tetragonal Cu2MnGeS4 in I-42m, no. 121 (-1% equibiaxial strain in (001)) was studied in rVV10, where its magnetic moment per atom equals 0.62 μB per atom.
Within hybrid DFT (HSE06), orthorhombic Zn3MnO4 in Pmmm, no. 47 is found to have a magnetic moment per atom of 0.00 μB per atom.
Within DFT (LDA), cubic TiMn2 in Fd-3m, no. 227 (spin-parallel state) is found to have a magnetic moment per atom of 0.01 μB per atom.
orthorhombic Co5Fe in Cmmm, no. 65 (in the Cu5Fe lattice) was studied in DFT (PBEsol), where its magnetic moment per atom equals 1.82 μB per atom.
tetragonal Ta2FeIr2CoAl2 in P-4m2, no. 115 was studied in hybrid DFT (HSE06), where its magnetic moment per atom equals 0.62 μB per atom.
Within DFT (r2SCAN), rhombohedral YZr2Co4Zn in R-3m, no. 166 is found to have a magnetic moment per atom of 0.28 μB per atom.
Within WC, tetragonal Fe3Pt2Pd5 in P4/mmm, no. 123 is found to have a magnetic moment per atom of 1.08 μB per atom.
Within DFT (r2SCAN), orthorhombic Fe5CoPd4 in Cmmm, no. 65 is found to have a magnetic moment per atom of 1.82 μB per atom.